Simulation summary

When Mg₂In₃CrS₈ (R3̄m, no. 166) is calculated with r²SCAN (remark: without LO-TO splitting), the top zone-centre optical mode is 368 cm⁻¹.